- loss of SiH3 from adsorbed Si3H8, giving SiH3SiH2* and SiH3*, on Si-terminated CoSi2(111) already carrying 6.3 CH2CHCH2 per nm², lateral cell area: 1.12 nm²: harmonic transition-state theory on rev-vdW-DF2 (remark: this method missed its lab check on clean surfaces' barriers; the surface itself rearranges; the layer rearranges into a higher form than its reference, and a lower one may exist; the search may have missed a lower arrangement of the layer; no saddle, and the path may rise further) log₁₀(k_−1/s⁻¹), reverse step, per site with θ = 1 for each reacting adsorbate, T = 300 °C 5.3
- the reaction Ir(EtCp)(cod)* + O* → Ir(cyclo[C(CH2CH2)CHCHCHCH])(cod)* + OH* on Ir(100), cod: 1,5-cyclooctadiene: harmonic transition-state theory on r2SCAN+rVV10//rev-vdW-DF2 (remark: the same calculation in rev-vdW-DF2 missed its lab check on barriers; an adsorbate's ring lies on the surface, and has nearly left its metal; a lower path, on which other bonds change too, may exist) log₁₀(k_−1/s⁻¹), reverse step, per site with θ = 1 for each reacting adsorbate, T = 300 °C -25.7
- reaction CH* → C* + H* on Si-terminated HfSi(210) (axes b < c < a): harmonic transition-state theory on r2SCAN+rVV10//rev-vdW-DF2 (remark: the same calculation in rev-vdW-DF2 missed its lab check on barriers; the surface itself rearranges) log₁₀(k_−1/s⁻¹), reverse step, per site with θ = 1 for each reacting adsorbate, T = 300 °C 5.5
- reaction Ti(N(CH3)2)3(Cp)* → Ti(CH3NCH2)(N(CH3)2)2(Cp)* + H* on Si/Ti-terminated C54-TiSi2(131) (axes a < b < c): harmonic transition-state theory on rev-vdW-DF2 (remark: this method missed its lab check on barriers; a bond is so stretched that an adsorbate may be little more than its pieces; the barrier may be too low, as DFT didn't follow the whole path) log₁₀(k_−1/s⁻¹), reverse step, per site with θ = 1 for each reacting adsorbate, T = 300 °C 2.0
- reaction Ni(Cp)* + O* → Ni(cyclo[CCHCHCHCH])* + OH* on Ni(111): harmonic transition-state theory on rev-vdW-DF2 (remark: this method missed its lab check on barriers; an adsorbate's ring lies on the surface, and has nearly left its metal) log₁₀(k_−1/s⁻¹), reverse step, per site with θ = 1 for each reacting adsorbate, T = 300 °C 3.1
- HCOOH(ads) → CHOH(ads) + O(ads) on Rh(211) at a CH2CHCH2 precoverage of 2.8 nm⁻², lateral cell area: 1.07 nm²: harmonic transition-state theory on RPBE//rev-vdW-DF2 (remark: the layer rearranges into a higher form than its reference, and a lower one may exist; the barrier may be too high, as the path starts above the reactants' lowest state) log₁₀(k_−1/s⁻¹), reverse step, per site with θ = 1 for each reacting adsorbate, T = 300 °C 4.5
- elementary step Si2H6* → SiH3SiH2* + H* on the Si termination of tetragonal MoSi2(112) at 5.6 nm⁻² I precoverage, lateral cell area: 1.24 nm²: harmonic transition-state theory on optB88-vdW//rev-vdW-DF2 (remark: the same calculation in rev-vdW-DF2 missed its lab check on clean surfaces' barriers; the surface itself rearranges; the layer rearranges into a higher form than its reference, and a lower one may exist; the barrier may be far too high, as the path may not begin at the reactant's lowest pose; the search may have missed a lower arrangement of the layer) log₁₀(k_−1/s⁻¹), reverse step, per site with θ = 1 for each reacting adsorbate, T = 300 °C 5.2
- CH3CH2OH* → CH2CH2OH* + H* on acac-precovered Ru(0001) (2.5 acac/nm²), 1.59 nm² cell, acac: acetylacetonate: harmonic transition-state theory on RPBE//rev-vdW-DF2 log₁₀(k_−1/s⁻¹), reverse step, per site with θ = 1 for each reacting adsorbate, T = 300 °C 4.6
- HCO(ads) → CO(ads) + H(ads) on Al/Cu-terminated θ-CuAl2(101): harmonic transition-state theory on optB88-vdW//rev-vdW-DF2 (remark: the same calculation in rev-vdW-DF2 missed its lab check on barriers) log₁₀(k_−1/s⁻¹), reverse step, per site with θ = 1 for each reacting adsorbate, T = 300 °C 7.1
- the reaction Al(CH3CH(CH2)CH3)3* + CuCl* → Al(CH3CH(CH2)CH3)3Cl* + Cu* on Al/Cu-terminated η2-CuAl(001) (axes b < c < a): harmonic transition-state theory on rev-vdW-DF2 (remark: this method missed its lab check on barriers; only an estimate, as no saddle converged) log₁₀(k_−1/s⁻¹), reverse step, per site with θ = 1 for each reacting adsorbate, T = 300 °C 0.8
- Si3H8* + I* → SiH3SiH2SiH2* + HI* on ScSi(010) (axes c < a < b) with mixed Sc/Si termination: harmonic transition-state theory on r2SCAN+rVV10//rev-vdW-DF2 (remark: the same calculation in rev-vdW-DF2 missed its lab check on barriers; an adsorbate has partly split; the path's real top is probably higher; only an estimate, as no saddle converged) log₁₀(k_−1/s⁻¹), reverse step, per site with θ = 1 for each reacting adsorbate, T = 300 °C 8.4
- elementary step CH3CH2OH* → CH3CH2O* + H* on Cl-covered Mo(110) with 8.9 preadsorbed Cl atoms per nm², lateral cell area: 1.12 nm²: harmonic transition-state theory on rev-vdW-DF2 (remark: this method missed its lab check on clean surfaces' barriers; the layer rearranges into a higher form than its reference, and a lower one may exist) log₁₀(k_−1/s⁻¹), reverse step, per site with θ = 1 for each reacting adsorbate, T = 300 °C 2.5
- SiH3Cl* → SiH2Cl* + H* on Ni/Si-terminated NiSi(111) with 1.7 preadsorbed CH2CHCH2 per nm², lateral cell area: 1.16 nm²: harmonic transition-state theory on RPBE//rev-vdW-DF2 (remark: the barrier may be too low, as DFT didn't follow the whole path) log₁₀(k_−1/s⁻¹), reverse step, per site with θ = 1 for each reacting adsorbate, T = 300 °C 2.2, log10 of the reactive sticking probability at 300 °C, assuming no blocking by the layer -5.4
- Mo(OH)Cl4(a) → MoCl4(a) + OH(a) at the Si-terminated Mo5Si3(110) surface: harmonic transition-state theory on rev-vdW-DF2 (remark: this method missed its lab check on barriers; a bond is so stretched that an adsorbate may be little more than its pieces) log₁₀(k_−1/s⁻¹), reverse step, per site with θ = 1 for each reacting adsorbate, T = 300 °C 6.4
- SiH2I2(ads) → SiH2I(ads) + I(ads) on NiSi2(111) (Si termination, Ni precoverage 15.6 nm⁻²), lateral cell area: 1.15 nm²: harmonic transition-state theory on optB88-vdW//rev-vdW-DF2 (remark: the same calculation in rev-vdW-DF2 missed its lab check on clean surfaces' barriers) log₁₀(k_−1/s⁻¹), reverse step, per site with θ = 1 for each reacting adsorbate, T = 300 °C 6.6, log10 of the reactive uptake coefficient per gas-surface collision at T = 300 °C 0.0
- the reaction SiH2I2* → SiH2I* + I* on Co/Si-terminated CoSi(100) precovered with 8.5 Cl per nm², 1.17 nm² cell: harmonic transition-state theory on rev-vdW-DF2 (remark: this method missed its lab check on clean surfaces' barriers; the surface itself rearranges; the layer rearranges into a higher form than its reference, and a lower one may exist; the saddle has no imaginary mode on a rigid slab; the barrier may be too low, as DFT didn't follow the whole path) log₁₀(k_−1/s⁻¹), reverse step, per site with θ = 1 for each reacting adsorbate, T = 300 °C 2.4